Computed values

[r2SCAN+rVV10] bulk Hf0.5Zr0.5O2 crystal with the polar Pca2_1 structure, ordered alloy, at +2% biaxial strain in its (001) plane (remark: not checked against measurements): spontaneous polarization normal to (001) (counted from cubic fluorite) = 47.4 μC/cm²
[ωB97M-V//ωB97X-D3(BJ)] gas-phase dissociative electron attachment e⁻ + TaCl4(StBu) → TaCl4⁻ + StBu (remark: not checked against measurements; a ground state's spin is unsure): 0 K thermochemical limit for the reaction = 0.66 eV
[r2SCAN+rVV10 with PBEsol's Born charges and ε∞] perovskite BaTiO3 with 1 Ba substituting for Ti and 1 O vacancy per 8 formula units, Cm symmetry, lowest in energy of the configurations tested, zero-stress cell, axes a_pc ≤ b_pc ≤ c_pc, single domain at constant strain and 0 K (remark: this method missed its lab check; a very soft mode makes the permittivity uncertain along one axis; the cell is polar, so this may be a frozen ferroelectric's response): average static dielectric constant = 51.7, static ε_r (E ∥ a) = 68.6, static permittivity ε_b = 68.6, static ε_r along c = 17.8
[r2SCAN + Boltzmann transport with a constant relaxation time] Li2MgPb (space group Fm-3m), after r2SCAN structural relaxation (remark: this method missed its lab check on Hall coefficients for a constant mean free path; the mean Hall coefficient's sign depends on the scattering that is assumed): ordinary Hall coefficient R_0 in the weak-field limit at 295 K (negative for electron-like carriers) = -1.76 ×10⁻¹⁰ m³/C
[HSE06+D3(BJ)//r2SCAN+rVV10] Ir_6 supported on β-Si3N4 (10-10) with 4.5 NH2 per nm² and 4.5 NH per nm², lowest-energy structure found, unreacted with the surface (remark: the same calculation in r2SCAN+rVV10 missed its lab check; may include a change of the surface itself; an atom lies within the surface; rests on an intact structure that is metastable against reacting with the surface): ΔE of fission into supported clusters of size 4 and 2 = 3.35 eV
[PBEsol ΔSCF on HSE06 geometries] amorphous Al2O3 film on amorphous InGaZn4O7, Ga atom (bonded to 5 O at 1.84 to 2.01 Å; 4.6 Å into the amorphous InGaZn4O7 from the interface) in a stack (remark: atoms' shifts narrowly missed their lab check; one small model of the interface): ΔE_B(Ga 2p) referenced to the average line position inside the a-InGaZn4O7 layer = -0.10 eV, ΔE_B(Ga 2p, initial state) relative to the amorphous InGaZn4O7 interior mean = -0.14 eV, Ga 2p binding-energy shift due to final-state effects (reference: average line inside the amorphous InGaZn4O7 film) = 0.04 eV
[r2SCAN+rVV10] InMe3 adsorbed on Si(100)-(2×1), with one OH and one H on each dimer, and every OH on the same side of the row, undissociated, 0.85 molecules/nm²: surface deformation energy = 0.10 eV, adsorbate distortion energy = 0.07 eV, ΔE_int of the deformed adsorbate and slab = -1.08 eV, E_c^nl contribution to E_ads = -0.33 eV
[ωB97M-V//ωB97X-D3(BJ)] gas-phase dissociation 4-MeC6H4NH2⁺ → C7H8N (SMILES Cc1ccc([NH])cc1) + H⁺, parent molecule: 4-methylaniline (remark: not checked against measurements): reaction energy for dissociation at 0 K = 9.99 eV
[transition-state theory on ωB97M-V//r2SCAN+rVV10] amorphous SiO2 with 4.1 OH per nm², reaction Ru(tmm)(CO)3 → Ru(tmm)(CO)2* + CO (Ru(tmm)(CO)3 = tricarbonyl(trimethylenemethane)ruthenium) at a full inhibitor layer of butyltrihydroxysilane (bound by Si(nBu)(OH)3 + H* → SiC4H11O2* + H2O; 2.8 per nm²), less one molecule per cell,, 1.45 nm² cell, gas at 10 Pa (remark: not checked against measurements; one patch of a glass that a learned potential made; the slab has a lower form; with estimated vibrations): lg(k/s⁻¹) for the reaction starting from the adsorbed state, 250 °C = -2.7
[r2SCAN-D4/SMD//B3LYP-D4] the aqueous cleavage of the Si-N bond of Si(NH2)-NH at a corner of the cage Si4(NH)6, whose other corners bear H (a cluster model of silicon nitride) by water, 3 further explicit waters, in pure water, associative path (remark: this method missed its lab check; ωB97M-V's Si-N barriers are far below those from measured etch rates): Gibbs free energy barrier at 25 °C (largest rise from the reactants or any preceding minimum) = 68.4 kJ/mol, log10 of the reaction rate per bond in 1/s from the Eyring equation for pure water at 25 °C = 0.8
[HSE06] SiO2 on Si0.75Ge0.25(110) strained to the silicon lattice, Si dangling bond (backed by three Si, a centre of the Pb family) near the interface, 0.7 Å into the Si0.75Ge0.25 from interface 2, total charge +1, reaction: Si-H → bare Si + H in a nearby bond (remark: one path at one site in one model; may include a change elsewhere in the stack; this method missed its lab check): activation energy of the reverse reaction = 0.68 eV
[PBE0-D3(BJ)//ωB97X-D3(BJ)] ion-pair dissociation of gaseous BeO into Be⁺ and O⁻ by electron impact (remark: not checked against measurements): 0 K thermochemical limit for the reaction = 12.00 eV